Formula, Case, Functional, Remark, Result
"(0001)-oriented α-Al₂O₃ with a hydroxylated surface, 15.3 bridge-bonded OH per nm²", "reaction O-SiMe3* + H2O → O-H* + SiMe3(OH) (inhibitor's displacement; following O-H* + SiMe3(NMe2) → O-SiMe3* + HNMe2; the grafted Si is bonded to one O of the surface), surface cell area 1.37 nm²", RPBE//r2SCAN+rVV10, not checked against measurements; other bonds change too; the saddle covers only part of the step, activation barrier (from the adsorbed state) 1.87 eV; transition-state energy (relative to the separated reactants) 1.69 eV; reverse barrier (from the adsorbed products) 2.56 eV
Ir(111) with 3.9 Cl per nm² on its terrace, "etch step *IrCl3 + *Cl → IrCl4(g) (the Ir is an adatom, and takes Cl from the terrace), 1.02 nm² cell", rev-vdW-DF2//r2SCAN+rVV10, not checked against measurements, activation barrier 0.40 eV; reverse barrier (from the adsorbed products) 0.09 eV
β-Si3N4(0001) with 6.0 OH and 6.0 NH per nm², "reaction O-H* + HfCl4 → O-HfCl3* + HCl, 1.50 nm² cell", HSE06-D3(BJ)//r2SCAN+rVV10, r2SCAN+rVV10 missed its lab check on barriers; a lower path may exist; includes a surface proton's move; the slab has a lower form, activation barrier (from the adsorbed state) 1.68 eV
SiO₂(101) surface (α-cristobalite) bearing 4.9 OH/nm² as single silanols, "reaction O-Sn(NMe2)3* + NH3 → O-Sn(NH2)(NMe2)2* + HNMe2 (co-reactant's ligand exchange; following O-H* + Sn(NMe2)4 → O-Sn(NMe2)3* + HNMe2; the grafted Sn is bonded to one O of the surface), surface cell area 1.63 nm²", r2SCAN+rVV10, this method missed its lab check on barriers, "activation barrier (from the adsorbed state) 0.36 eV; transition-state energy (relative to the separated reactants) -0.39 eV; reverse barrier (from the adsorbed products) 0.53 eV; overall barrier (largest rise from any state to a later one, desorption included) 0.93 eV"
"TiN(111) ending in a complete oxygen layer at the would-be nitrogen sites, with every third O atom bonded to H", "reaction O-H* + hexyne → O-(hexyne·H)* (hexyne = 3-hexyne), 0.93 nm² surface unit cell", rev-vdW-DF2//r2SCAN+rVV10, r2SCAN+rVV10 missed its lab check on barriers; a higher saddle may lie on the way; its electronic state is in doubt, activation barrier (from the adsorbed state) 0.92 eV; transition-state energy (relative to the separated reactants) 0.12 eV
pristine W(110), "reaction HfCp(OMe)3 → Hf(OMe)3* + C5H5* (HfCp(OMe)3 = (cyclopentadienyl)trimethoxohafnium), 1.13 nm² surface unit cell", RPBE//r2SCAN+rVV10, r2SCAN+rVV10 missed its lab check on barriers, activation barrier (from the adsorbed state) 1.37 eV; transition-state energy (relative to the separated reactants) 0.57 eV
Si₀.₅Ge₀.₅(100)-(2×1):H surface (one H per dimer atom), "reaction Si-H* + Hf(NMe2)4 → Si-Hf(NMe2)3* + HNMe2 (ligand exchange on a hydrogen-ended surface), surface cell area 1.22 nm²", HSE06-D3(BJ)//r2SCAN+rVV10, not checked against measurements; a lower path may exist; one random arrangement of the alloy, "activation barrier (from the adsorbed state) 0.53 eV; transition-state energy (relative to the separated reactants) -0.30 eV; reverse barrier (from the adsorbed products) 0.42 eV; overall barrier (largest rise from any state to a later one, desorption included) 0.53 eV"
otherwise clean Si(001) surface in its 2×1 reconstruction under +1.5% in-plane strain, "reaction SiH2* → SiH* + H* (decomposition of an adsorbed fragment; the group's H moves to a surface Si atom that is two bonds from its site) bridging the two atoms of one dimer (Si and Si), surface cell area 2.44 nm²", RPBE//r2SCAN+rVV10, r2SCAN+rVV10 missed its lab check on barriers; the path was followed in a higher electronic state, activation barrier 1.19 eV; reverse barrier 1.02 eV
"amorphous TiO2 with 4.1 OH per nm², carrying the product of O-H* + MoOF4 → O-MoOF3* + HF", "reaction MoOF3* + H2 → MoHF3(OH)*, 1.46 nm² cell", ωB97M-V//r2SCAN+rVV10, not checked against measurements; one patch of a glass that a learned potential made; the reference surface relaxed to a lower form, activation barrier (from the adsorbed state) 1.98 eV; transition-state energy (relative to the separated reactants) 1.83 eV; reaction energy (from the separated reactants to the adsorbed products) 0.69 eV
"4H-polytype SiC, (000-1) surface with bilayer steps, remaining dangling bonds terminated by H", "reaction F* + H* → HF(g) (recombinative desorption) at an atom of a step's edge and a top atom bonded to it (Si-F and C-H), surface cell area 2.62 nm²", r2SCAN+rVV10, this method missed its lab check on barriers; the saddle may be that of another motion, "activation barrier 4.13 eV; reverse barrier (from the adsorbed products) 0.01 eV; overall barrier (largest rise from any state to a later one, desorption included) 4.45 eV"
clean m-ZrO₂(-111), "ligand transfer O* + Hacnac → O-H* + acnac* (acnac = 4-iminopent-2-en-2-olate), which hands acnac to a top Zr atom (originally bonded to 6 O), surface unit cell of 1.33 nm²", HSE06-D3(BJ)//r2SCAN+rVV10, not checked against measurements; the barrier may be largely the molecule's release from another site, activation barrier (from the adsorbed state) 0.41 eV; transition-state energy (relative to the separated reactants) -1.73 eV; reverse barrier 0.44 eV
amorphous WO3 with 4.1 OH per nm² (a model of tungsten's native oxide), "reaction H2 → H* + H*, 1.46 nm² cell", ωB97M-V//r2SCAN+rVV10, r2SCAN+rVV10 missed its lab check on barriers; one patch of a glass that a learned potential made, activation barrier (from the adsorbed state) 1.89 eV; transition-state energy (relative to the separated reactants) 1.79 eV
"AlN (10-10) surface, NH₂:Al = 1:1 and H:N = 1:1 in the top layer, NH₂ on Al and H on N", "reaction N-H* + AlBr3 → N-AlBr2* + HBr (first ligand exchange), surface cell area 0.93 nm²", rev-vdW-DF2//r2SCAN+rVV10, r2SCAN+rVV10 missed its lab check on barriers, "activation barrier (from the adsorbed state) 0.50 eV; transition-state energy (relative to the separated reactants) -1.65 eV; reverse barrier (from the adsorbed products) 0.58 eV; overall barrier (largest rise from any state to a later one, desorption included) 1.30 eV"
β-ZrF₄(100) with one added ZrF₄ unit, "ligand transfer F* + Al(CH3)3 → CH3* + AlF(CH3)2, which hands CH3 to the added Zr atom (originally bonded to 6 F), surface unit cell of 1.54 nm²", r2SCAN+rVV10, this method missed its lab check on barriers; a lower path may exist, activation barrier (from the adsorbed state) 0.57 eV; transition-state energy (relative to the separated reactants) -0.77 eV; reverse barrier (from the adsorbed products) 0.87 eV
adsorbate-free GaP(110), "reaction SiH4(g) → SiH3* + H* (dissociative adsorption; SiH3 goes to the P atom and H to the Ga atom) at two bonded surface atoms (bare Ga and bare P), 1.25 nm² surface cell", r2SCAN+rVV10, this method missed its lab check on barriers, activation barrier (from the adsorbed state) 1.08 eV; transition-state energy (relative to the separated reactants) 0.69 eV; reverse barrier 1.61 eV; overall barrier (largest rise from any state to a later one) 1.08 eV
F-terminated m-HfO₂(-111) (18.3 F nm⁻²), "ligand transfer F* + SiHCl(CH3)2 → Cl* + SiHF(CH3)2, which hands Cl to a top Hf atom (originally bonded to 5 F and 3 O), surface unit cell of 1.31 nm²", HSE06-D3(BJ)//r2SCAN+rVV10, "r2SCAN+rVV10 missed its lab check on barriers; a lower path may exist; the starting site has a lower form; the surface is metastable, as it has a lower form", activation barrier (from the adsorbed state) 1.75 eV; transition-state energy (relative to the separated reactants) 0.95 eV; reverse barrier (from the adsorbed products) 0.55 eV
Cl-covered Ge(110), "reaction H(g) + Cl* → HCl(g) (abstraction by a radical) at a surface Ge atom, 1.36 nm² cell", HSE06-D3(BJ)//r2SCAN+rVV10 with a CCSD(T) cluster correction, r2SCAN+rVV10 missed its lab check on barriers; includes the strain of a crowded layer, activation barrier (from the adsorbed state) 0.16 eV; transition-state energy (relative to the separated reactants) 0.19 eV
"hydrogenated amorphous silicon, with 10% H (modelled as H12Si108)", "reaction Si-H + H2O → Si-OH + H2 of one molecule with one Si-H bond, at one 1.49 Å bond picked as typical, with the attacked Si bonded to H at 1.49, H at 1.49, Si at 2.34 and Si at 2.36 Å, and the leaving H to 1 Si", r2SCAN+rVV10, "barely checked against measurements; a learned potential made the glass; probably about 0.2 eV too low, to judge by coupled cluster on molecules", activation barrier (from the molecule's lowest state beside the bond) 0.98 eV
bare Mo(110), "reaction MoCl5 → MoCl4* + Cl* at a full inhibitor layer of HCOOH (bound by HCOOH → CHO2* + ½ H2; 7.2 per nm²), 1.54 nm² cell", rev-vdW-DF2//r2SCAN+rVV10, "not checked against measurements; the adsorbed precursor is ionized, so this holds only at about one per cell; the inhibitors move aside, over an unknown barrier", activation barrier (from the adsorbed state) 2.22 eV
bare Cu(111), "reaction AcOH → C2H3O2* + H* (by C-H scission; AcOH = acetic acid), 0.88 nm² cell", rev-vdW-DF2//r2SCAN+rVV10, r2SCAN+rVV10 missed its lab check on barriers, activation barrier (from the adsorbed state) 1.38 eV; transition-state energy (relative to the separated reactants) 0.91 eV
(0001) surface of ruthenium with all fcc hollow sites occupied by hydrogen atoms, "reaction Ru(EtCp)2 → Ru(EtCp)* + EtCp* (Ru(EtCp)2 = bis(ethylcyclopentadienyl)ruthenium), 1.01 nm² surface unit cell", rev-vdW-DF2//r2SCAN+rVV10, r2SCAN+rVV10 missed its lab check on barriers; crowded by its periodic images; the saddle may be that of another motion, activation barrier (from the adsorbed state) 2.07 eV; transition-state energy (relative to the separated reactants) 1.23 eV
hydroxylated wz-ZnO(0001) with 5.6 bridging OH per nm², "reaction OH* + EtSH → SEt* + H2O (surface group's replacement), surface cell area 1.08 nm²", HSE06-D3(BJ)//r2SCAN+rVV10, not checked against measurements; a higher saddle may lie on the way; the polar slab has an unscreened field; the product isn't quite the equation's; the saddle covers only a later part of the step, "activation barrier (from the start of the path) 0.07 eV; transition-state energy (relative to the separated reactants) -1.96 eV; reverse barrier (from the adsorbed products) 0.01 eV; overall barrier (largest rise from any state to a later one, desorption included) 1.12 eV"
native copper oxide modeled as Cu₂O(100) with 5.6 bridging OH nm⁻², "reaction O-H* + HfCp2Me2 → O-Hf(C5H5)2Me* + CH4 (HfCp2Me2 = bis(cyclopentadienyl)dimethylhafnium), 1.43 nm² surface unit cell", optB88-vdW//r2SCAN+rVV10, r2SCAN+rVV10 missed its lab check on barriers, activation barrier (from the adsorbed state) 0.49 eV; transition-state energy (relative to the separated reactants) -0.50 eV
"hydroxylated tetragonal SrTiO3(001), SrO-ended, with 3.3 OH that bridge two Sr and 3.3 lattice OH per nm²", "etch step HF(g) → F (on 2 Sr) + H (on 1 OH) (HF splitting its H-F bond, starting over Sr and O), surface unit cell of 1.21 nm²", r2SCAN+rVV10, "not checked against measurements; no saddle was found; the surface is metastable, as it has a lower form", activation barrier (from the start of the path) 0.00 eV